H2O adsorbed on the (0001) face of ruthenium already covered with 1.9 cyclopentadienyl ligands per square nanometer, 1.59 nm² surface supercell
functional: optB88-vdW//rev-vdW-DF2
remark: the same calculation in rev-vdW-DF2 missed its lab check on clean surfaces
adsorption energy ΔE_ads (exothermic negative): -0.51 eV